Computed values

Formula  Case  Theory  Remark  Surface stress along the cell's 7.55 Å edge (positive if tensile) [N/m]  Surface stress perpendicular to the cell's 7.55 Å edge (positive if tensile) [N/m]  Magnitude of the shear surface stress along the cell's 7.55 Å edge [N/m]
a free-standing (001) film of 6 cation layers cut from anatase (I41/amd) TiO2  2×2 cell, with 3 × (O replaced by 2 F) on each face per 57 Å² cell  r2SCAN+rVV10  not checked against measurements  0.95  -1.11  0.00